AM05 predicts that monoclinic Zn2Ge2Sb3P in C2 (remark: doubtful: it includes the strain energy of another functional's geometry) has a mixing enthalpy with respect to I-42d ZnGeP2 and I-42d ZnGeSb2 of 23.89 meV per atom.